DFT results

With r2SCAN+rVV10, we obtain for Cs2BrClF12 (R-3) (remark: doubtful: it includes the strain energy of another functional's geometry) a CsClF6–CsBrF6 mixing energy (R-3 endmembers as reference) of 0.644 meV atom⁻¹.